First-principles data

Q: What does hybrid DFT (HSE06) give for RaYbF5 in C2/c?
A: The calculated lowest direct bandgap is 6.46 eV.

Q: What does hybrid DFT (HSE06) give for HgRb2Te in Fm-3m?
A: The calculated lowest direct bandgap is 2.63 eV, the bandgap calculated with spin–orbit coupling (SOC) is 2.28 eV and the calculated smallest direct gap including spin–orbit coupling (SOC) is 2.28 eV.

Task: estimate the hybrid DFT (HSE06) result for Cs2Sr2PuO6 in C2/m.
Answer: calculated lowest direct bandgap 2.71 eV

Q: What does hybrid DFT (HSE06) give for CdO6Pt3 in Cmmm?
A: The calculated lowest direct bandgap is 1.21 eV, the bandgap calculated with spin–orbit coupling (SOC) is 1.11 eV and the calculated smallest direct gap including spin–orbit coupling (SOC) is 1.13 eV.

Task: estimate the r²SCAN+U result for LaMgCrSnO6 in Pc.
Answer: calculated lowest direct bandgap 2.73 eV and bandgap calculated with spin–orbit coupling (SOC) 2.73 eV

Task: estimate the hybrid DFT (HSE06) result for BaCu2(PO4)2·H2O in P212121.
Answer: calculated lowest direct bandgap 4.02 eV

Task: estimate the hybrid DFT (HSE06) result for PbSn3Cl8 in Pm-3m.
Answer: calculated lowest direct bandgap 3.99 eV, bandgap calculated with spin–orbit coupling (SOC) 3.25 eV and calculated smallest direct gap including spin–orbit coupling (SOC) 3.84 eV

Q: What does hybrid DFT (HSE06) give for CsIrO8S2 in C2/m?
A: The calculated lowest direct bandgap is 3.68 eV, the bandgap calculated with spin–orbit coupling (SOC) is 3.66 eV and the calculated smallest direct gap including spin–orbit coupling (SOC) is 3.68 eV.

Task: estimate the r²SCAN+U result for Ba2Mn2O13PSi2Ti in P-1.
Answer: calculated lowest direct bandgap 0.64 eV

Q: What does hybrid DFT (HSE06) give for Ce2F12Fr5 in C2/m?
A: The calculated lowest direct bandgap is 0.16 eV.

Q: What does hybrid DFT (HSE06) give for C10H4Cl8N2Zn in P42nm?
A: The calculated lowest direct bandgap is 4.41 eV and the bandgap calculated with spin–orbit coupling (SOC) is 4.38 eV.

Q: What does hybrid DFT (HSE06) give for CoFeGe2O6 in C2/c?
A: The calculated lowest direct bandgap is 1.61 eV.

Q: What does DFT (r2SCAN) give for Ca2MgN4Re in Pmn21?
A: The calculated lowest direct bandgap is 0.34 eV and the bandgap calculated with spin–orbit coupling (SOC) is 0.21 eV.

Q: What does hybrid DFT (HSE06) give for Cr2CsLuO8 in P-3m1?
A: The calculated lowest direct bandgap is 3.97 eV and the bandgap calculated with spin–orbit coupling (SOC) is 3.95 eV.

Q: What does GW (G0W0@r²SCAN) give for Ba2Ta2O7 in Imma?
A: The calculated lowest direct bandgap is 5.21 eV, the quasi-particle pole strength at the valence band top is 0.76, the quasiparticle weight at the conduction band minimum is 0.80, the bandgap calculated with spin–orbit coupling (SOC) is 4.79 eV and the calculated smallest direct gap including spin–orbit coupling (SOC) is 5.07 eV.

Task: estimate the hybrid DFT (HSE06) result for ZrBr2Cl6 in C2/c.
Answer: calculated lowest direct bandgap 3.48 eV and bandgap calculated with spin–orbit coupling (SOC) 3.38 eV